Computed values

## CsBiMoSe5 in P2_1
r2SCAN results
magnetic moment: 0.00 μB per atom

## HfFe4P2 in P4_2/mnm
r2SCAN results
magnetic moment: 1.31 μB per atom

## MnSiO3 in P21/c
r2SCAN+U results
magnetic moment: 0.00 μB per atom

## VRh in Pm-3m
r2SCAN results
magnetic moment: 0.98 μB per atom

## Pd3As2S6 in R3
rev-vdW-DF2 results
magnetic moment: 0.00 μB per atom

## Sr2HfS4 in I-42d
r2SCAN+rVV10 results
magnetic moment: 0.00 μB per atom

## TiIn2Ge in Pc
r2SCAN results
magnetic moment: 0.00 μB per atom

## AuSn2SiAs3 in Pc
r2SCAN results
magnetic moment: 0.00 μB per atom

## Sc4Si3 in Cmcm
r2SCAN results
remark: the magnetic order is undecided
magnetic moment: 0.06 μB per atom

## YCo2Cu3 in Cmmm
PBEsol results
remark: the magnetic order is undecided
magnetic moment: 0.00 μB per atom

## MoAlB MAB phase in Cmcm
r2SCAN results
magnetic moment: 0.00 μB per atom

## Nb7Ge3 in Pnma
r2SCAN results
magnetic moment: 0.00 μB per atom

## ZrCo3Ge3 in P21/m
r2SCAN results
remark: the magnetic order is undecided
magnetic moment: 0.00 μB per atom

## LiLa2Rh4As3 in P-4m2
r2SCAN results
magnetic moment: 0.00 μB per atom

## NiWO4 in Pc
r2SCAN+U+rVV10 results
magnetic moment: 0.00 μB per atom

## Y2FeRuO7 in Imma
r2SCAN+U results
magnetic moment: 0.18 μB per atom

## CoPdZrO6 in Pc
r2SCAN+U results
remark: the magnetic order is undecided
magnetic moment: 0.11 μB per atom

## Sc3InN4 in Cmmm
r2SCAN results
magnetic moment: 0.00 μB per atom

## BaLaMoReO6 in C2/m
HSE06 results
magnetic moment: 0.00 μB per atom

## Lu2MgTaO5N in Pc
r2SCANh results
magnetic moment: 0.00 μB per atom

## Os3CuAl6 in P4/mmm
r2SCAN results
magnetic moment: 0.00 μB per atom

## Ba3RuP3 in P-1
r2SCAN results
magnetic moment: 0.00 μB per atom

## CuCdSi3As5 in Pca2_1
r2SCAN+rVV10 results
magnetic moment: 0.00 μB per atom

## Ba2OsC2 in Immm
r2SCAN results
magnetic moment: 0.00 μB per atom

## zinc-blende MgTe
HSE06+D3 results
magnetic moment: 0.00 μB per atom

## Tc4Os3Al in P4/mmm
r2SCAN results
magnetic moment: 0.00 μB per atom

## Ni2Ga2O5 in C2/m
r2SCAN+U results
remark: the magnetic order is undecided
magnetic moment: 0.11 μB per atom

## Li3MnO4 in Pmn2_1
r2SCAN results
remark: the magnetic order is undecided
magnetic moment: 0.00 μB per atom

## Ga5Ge2 in Cmmm
r2SCAN results
magnetic moment: 0.00 μB per atom

## CoSc2VN4 in P2_1/c
r2SCAN results
magnetic moment: 0.00 μB per atom

## Sr4ScTaO8 in Cmmm
r2SCAN results
magnetic moment: 0.00 μB per atom

## VMoCoAgZnSi in P1
r2SCAN results
remark: the magnetic order is undecided
magnetic moment: 0.01 μB per atom